DFT results

When MgZrRuIn intermetallic [P4mm] (uniaxial [110] strain of +1.5%) is calculated with PET-MAD-S 1.6 (machine-learned potential), the volume per atom is 19.2 Å3/atom.